First-principles data

- gas-phase dissociative ionization e⁻ + ZnMe2(NCMe) → ZnMe2⁺ + MeCN + 2 e⁻, NCMe: acetonitrile: CCSD(T)//ωB97X-D3(BJ) (remark: not checked against measurements) minimum energy thermochemically required for the reaction at 0 K 9.22 eV
- HZO (HfZrO4) (Pc), nearest-neighbor F_{O}–Sr_{Hf} pair, polar orthorhombic phase, Hf and Zr in alternate (001) planes, charge 0, spin 1/2, on the O site with 2 Hf and 1 Zr at a mean 2.11 Å, about C1 symmetry, nucleus: O with 2 Hf at 2.12 to 2.19 Å, 1 O at 2.26 Å and 1 Zr at 2.26 Å, with the most spin: HSE (remark: this charge is never the stable one; the defect's images may have set the spin's place) p-orbital spin population in the atom's PAW sphere 0.434 electrons
- OH-terminated m-HfO2(-111) (terminal OH: 2.3 nm⁻², bridging OH: 2.3 nm⁻²), surface O atom (bonded to 3 Hf, and to Si of the adsorbate; 1.4 Å below the adsorbate-free surface's top heavy atom) beside intact adsorbed SiH3(NMe2), surface concentration Γ = 0.76 nm⁻²: r2SCAN ΔSCF on r2SCAN+rVV10 geometries (remark: its lab check passed, but had no case like this) O 1s BE (vs. E_vac of the adsorbate-free surface, one-point calibration to experiment) 535.69 eV, ΔBE(O 1s) vs. the substrate peak 0.49 eV, initial-state contribution to the O 1s core-level shift relative to the substrate peak 0.15 eV, core-hole screening contribution to the O 1s BE shift relative to the substrate signal 0.34 eV
- V_O defect in the interface region of a-La2O3 on a-HfO2, 1.2 Å into the amorphous La2O3 from interface 1, total charge +1, reaction: H in the O vacancy → the vacancy + H on a nearby anion: HSE (remark: one path at one site in one model; an end point may not be fully relaxed; may include a change elsewhere in the stack; the path dips below its start; not checked against measurements) activation energy of the forward reaction 2.61 eV, energy of reaction (final minus initial state) 2.26 eV
- bare amorphous InGaZnO4, band of the symmetric C-H stretch of CH3 bonded to Al (one mode per cell) at the reacting site after the step AlMe2* → AlMe* + Me* (earlier: AlMe3 monomer dissociates at its bond to Me), 1.2 nm² cell: rev-vdW-DF2 (remark: such values missed their lab check in r2SCAN+rVV10; one small patch, and a learned potential made the glass; the product may have lower forms) harmonic wavenumber 2928 cm⁻¹
- alpha-quartz silicon dioxide (P3221), point defect Cd_{Si}, charge -1, spin 1/2, about C1 symmetry, nucleus: Si with 4 O at 1.60 to 1.66 Å, 1.66 Å from the atom with the most spin: DD-PBE0 on HSE06 geometries (remark: the isotropic part lacks core polarization) isotropic hyperfine constant a(²⁹Si) 41.1 MHz, axial component b of the ²⁹Si hyperfine tensor (A∥ = a + 2b) -0.89 MHz
- amorphous In-Ga-Zn-O (In:Ga:Zn = 5:1:3), In atom (bonded to 6 O; 2.82 Å from the defect) at interstitial H (charge -1; as a hydroxyl; nearest metals Zn at 2.5 Å, Zn at 2.8 Å, In at 2.8 Å, In at 2.8 Å and Zn at 2.8 Å): r²SCAN (remark: not checked against measurements; a learned potential made the glass; it may ionize in a larger cell; metals trap two of the electrons, and in HSE06 such forms are almost never as stable as charge +1; includes a lasting rearrangement of the glass; without the cell's charged background, about 0.2 eV higher per unit of positive charge; with the core hole its sign may differ) In 1s XPS binding energy shift (initial-state approximation) referenced to the mean of all In sites in the defect-free film -0.07 eV, In 1s binding energy shift in the initial-state approximation, relative to the same atom without the defect 0.35 eV
- amorphous In-Ga-Zn-O (In:Ga:Zn = 1:2:1), Zn atom (with a share of the trapped electrons; neighbours O at 1.94, 2.01 and 2.02 Å; nearest metal Ga at 2.44 Å; 1.58 Å from the defect) at an O vacancy holding one H (charge -1; as H on metal; the missing O was bonded to 2 In and 1 Ga; nearest metals Zn at 1.6 Å, Ga at 1.7 Å, In at 2.3 Å, In at 2.5 Å and In at 3.7 Å): HSE06 on r2SCAN geometries (remark: such values missed their lab check; a learned potential made the glass; metals trap two of the electrons, and in HSE06 such forms are almost never as stable as charge +1; the sign means little, as η is near 1) ⁶⁷Zn NQCC (C_Q) 19.0 MHz, asymmetry parameter of the nuclear quadrupole interaction 0.93
- copper dialuminide (CuAl2) (I4/mcm), vacancy-assisted cobalt migration, initial configuration Co on Al site plus V(Al), ground-state pair has Co shifted to the Cu site: optB86b-vdW on r2SCAN geometries (remark: not checked against measurements; the host rearranges differently round the pair and the lone vacancy) Eb(solute–vacancy), with Eb > 0 for attraction 0.59 eV
- reaction H2* + O* → OH* + H* on Si-terminated Mo3Si(110) precovered with 14.8 Si per nm², slab area 1.35 × 10⁻¹⁴ cm² per cell: rev-vdW-DF2 (remark: this method missed its lab check on clean surfaces' barriers; the layer has a lower arrangement that the search missed; the barrier may be too high, as the path starts above the reactants' lowest state; the surface itself rearranges; a lower path, on which other bonds change too, may exist; it binds differently on the clean surface) ETS(covered) − ETS(clean), both relative to the gas phase 0.83 eV
- gaseous ZrCp2Cl, name: chlorobis(cyclopentadienyl)zirconium: binary-encounter-Bethe (BEB) theory on G0W0 levels//ωB97X-D3(BJ) (remark: not checked against measurements) Maxwellian electron-impact ionization rate coefficient at Te = 2 eV 2e-15 m³/s, Maxwellian electron-impact ionization rate coefficient at Te = 3 eV 1.1e-14 m³/s, Maxwellian electron-impact ionization rate coefficient at Te = 5 eV 5.8e-14 m³/s, Maxwellian electron-impact ionization rate coefficient at Te = 10 eV 2.6e-13 m³/s
- amorphous HfO2 on monolayer WSe2, W atom (bonded to 5 Se at 2.49 to 2.54 Å and 1 W at 3.09 Å; 2.5 Å from the defect's centre; 3.1 Å into the monolayer WSe2 from the other interface) at a Se vacancy (charge -1; spin moment 1 μB; 1.6 Å into the monolayer WSe2 from the interface) in a stack: PBEsol ΔSCF on HSE06+D3(BJ) geometries (remark: atoms' shifts narrowly missed their lab check; one small model of the interface; the mean of any spin-split line) W 4f chemical shift relative to the same atom in the absence of the defect -0.66 eV